DFT-LDA predicts that GeSi3O8 (space group C2/m) has an electron band mass of 0.48 m0.
DFT-LDA predicts that AgP2SbSe6 (space group C2) (remark: doubtful) has an electron band mass of 0.24 m0.
DFT-LDA predicts that V6Na3N11 (space group P4bm) has an electron band mass of 1.40 m0.
GGA-PBE gives In3Sc4N7 (space group R3m) an electron band mass of 0.52 m0.
DFT-LDA gives Al7As4Sb3 (space group R3m) (biaxial ε_∥ = +0.5%, (0001) plane) an electron band mass of 0.11 m0.
GGA-PBE predicts that an atomically thin sheet of AlCuI4 (in-plane strain: +1%, biaxial) has an electron band mass of 0.66 m0.
r²SCAN predicts that AlGa4InP6 (space group P3m1) (same cell size and shape as InGa4AlAs6) has an electron band mass of 0.09 m0.
revPBE gives GaYN2 (space group R-3m) an electron band mass of 0.17 m0.
r²SCAN predicts that BiSrO2I (space group Cmcm) (-1% uniaxial strain parallel to [100]) has an electron band mass of 0.55 m0.
PW91 predicts that Cd3ZnSe4 (space group Cm) has an electron band mass of 0.06 m0.
GLLB-SC gives Ga2InAlO6 (space group P-3m1) (biaxial ε_∥ = +0.5%, (0001) plane) an electron band mass of 0.32 m0.
GGA-PBEsol gives ZnN2H4Se (space group P21) an electron band mass of 0.47 m0.
GGA-PBE gives ReAgO4 scheelite an electron band mass of 1.04 m0.
revPBE predicts that ScIn3O6 (space group R3) (same cell size and shape as In3GaO6) has an electron band mass of 0.28 m0.
optB88-vdW gives Ti2CaSrO6 (space group I-42m) (-4.5% (001) biaxial strain, out-of-plane dimension fixed) (remark: doubtful) an electron band mass of 0.93 m0.
GGA-PBEsol predicts that double perovskite BiCuCs2Cl6 (space group Fm-3m) (at a pressure of 8 GPa) has an electron band mass of 0.38 m0.
In the lab, WO3 (P21/c) shows an electron mass of 0.9 m_e (298 K, approximate value). DFT-LDA predicts that hexagonal WO3 (space group P6/mmm) has an electron band mass of 0.24 m0.
GGA-PBEsol predicts that WCaBa2O6 (space group I4/m) has an electron band mass of 0.81 m0.
PBEsol+D3(BJ) predicts that Zn2CaP2 (space group P-3m1) (biaxial ε_∥ = +1%, (0001) plane) has an electron band mass of 0.32 m0.
vdW-DF-C09 predicts that AlScN2 (space group P4/mmm) (sheared by +4.5% between the [100] and [001] axes) has an electron band mass of 0.21 m0.
GLLB-SC gives Ge5STe4 (space group Cm) (biaxial ε_∥ = +1.2%, (001) plane) an electron band mass of 0.24 m0.
Experiment gives unstrained GaN (zincblende, F-43m) an electron mass of 0.15 m_e. DFT-LDA gives zinc-blende GaN (space group F-43m) (+2.25% uniaxial strain along [001]) an electron band mass of 0.14 m0.
PBE+SOC predicts that an atomically thin sheet of ZnCdF4 (uniaxially strained by +1.2% along a shortest lattice vector) has an electron band mass of 0.56 m0.
WC predicts that TiZrPb2O6 (space group R3m) (biaxial ε_∥ = +1.6%, (0001) plane) has an electron band mass of 0.57 m0.